Computed values

| crystal | space group | case | theory | remark | result |
|---|---|---|---|---|---|
| V3C2Si | P63/mmc | on the lattice of Ti3C2Si | GGA-PBEsol | - | computed E_g 0.0 eV |
| AuLaS₂ | Pmma | - | HSE06 hybrid DFT | - | heat of formation -1.5 eV/atom |
| AuCs₂I | P4/mmm | - | HSE06 hybrid DFT | without LO-TO splitting | highest Γ-point phonon frequency 67 cm⁻¹ |
| Zn₃Hg₂S₂Te₃ | R3m | +1% biaxial strain in the (10-10) plane | r2SCAN+rVV10 | - | V/N 27 Å3/atom |
| AlInZnSe₃Te | P1 | - | r2SCAN meta-GGA | - | V/N 27 Å3/atom |
| TlKH₂I₄ | I422 | - | r2SCAN meta-GGA | doubtful: two programs disagree under PBEsol; without LO-TO splitting | highest Γ-point phonon frequency 727 cm⁻¹ |
| AlSc₆N₇ | R3̄ | - | r2SCAN meta-GGA | without LO-TO splitting | highest Γ-point phonon frequency 630 cm⁻¹ |
| Ga₂HgAgLa | F222 | - | r2SCAN meta-GGA | - | a-axis lattice constant 6.309 Å; lattice constant b 6.326 Å; unit-cell edge length c 10.88 Å; crystallographic density D_x 8.976 g/cm3; average nearest-neighbor distance ⟨d_NN⟩ 2.730 Å; average distance d_avg from Hg to the 4 nearest atoms 2.689 Å |
| Al₂Ca₃Se₆ | R3 | - | DFT-LDA | - | CBM effective mass 0.26 m_0 |
| CdMg₃O₄ | Pmm2 | - | sX-LDA | - | computed min. direct gap 3.465 eV |
| CaMg2Ag3 | P4/mmm | - | r2SCAN meta-GGA | - | lowest zone-center optical phonon frequency (negative if imaginary) 68.74 cm⁻¹ |
| LiAuTiMg | F4̄3m | - | GGA-PBEsol | - | V/N 16 Å3/atom |
| Pd₅MnP | P4/mmm | - | HSE06 hybrid DFT | - | heat of formation -0.7 eV/atom |
| Zn₂Co₂Ge | P3̄m1 | -1.6% uniaxial strain along [11-20] | r2SCAN meta-GGA | - | lowest zone-center optical phonon frequency (negative if imaginary) 116.6 cm⁻¹ |
| NbSb4 | C2/c | - | r2SCAN meta-GGA | - | lowest zone-center optical phonon frequency (negative if imaginary) 55.40 cm⁻¹ |
| PbRb₂Cl₆ | P3̄m1 | on the lattice of Cs2PbCl6 | HSE06 hybrid DFT | - | computed min. direct gap 2.735 eV |
| Cr₃VB₂ | Fmm2 | - | PET-OMat-S (machine-learned potential) | - | V/N 10 Å3/atom |
| Ba4SnGe3O12 | P1 | - | GGA-PBEsol | - | directionally averaged hole effective mass (harmonic mean) 2.812 m_0; arithmetic mean of the Voigt and Reuss shear moduli 23.20 GPa; E_Hill 61.07 GPa; maximum phonon frequency at Γ (simulation cell) 770.8 cm⁻¹; ΔH_mix relative to BaGeO₃ (P212121) and BaSnO₃ (P212121) 13.14 meV per atom; Poisson's ratio (Voigt–Reuss–Hill average) 0.316 |
| InGaS2 | P3m1 | - | rVV10 | - | directionally averaged hole effective mass (harmonic mean) 0.208 m_0; arithmetic mean of the Voigt and Reuss shear moduli 17.91 GPa; E_Hill 45.42 GPa; elastic stiffness constant C11 83.88 GPa; elastic stiffness constant C12 27.18 GPa |
| rocksalt TiC | Fm3̄m | +1% uniaxial strain along [110] | GFN1-xTB (tight binding) | - | E_strained − E_unstrained 1.092 meV per atom; uniaxial stress (tension positive) 3.488 GPa |
| WZn₂CdAs₄ | I4̄2m | on the lattice of MgZn2WAs4 | r2SCAN+SOC | - | density of states within about 0.2 eV of the Fermi energy 0.133 states/eV per atom |
| V₂YLaO₈ | I4̄ | -3% biaxial strain in the (100) plane | r2SCAN meta-GGA | - | unit-cell edge length c 11.23 Å; crystallographic density D_x 5.167 g/cm3; average nearest-neighbor distance ⟨d_NN⟩ 1.827 Å; minimum distance from O to its nearest neighbors 1.709 Å; longest O bond length in the first coordination shell 1.726 Å; ε_zz (z normal to the (100) plane) 3.239 % |
| Y2Ni2Te | P-6m2 | -2% biaxial strain in the (0001) plane | GGA-PBEsol | - | lowest zone-center optical phonon frequency (negative if imaginary) 92.34 cm⁻¹ |
| Mo₂SrBaO₈ | Pm | -1.6% biaxial strain in the (100) plane | r2SCAN+SOC | - | V/N 16 Å3/atom |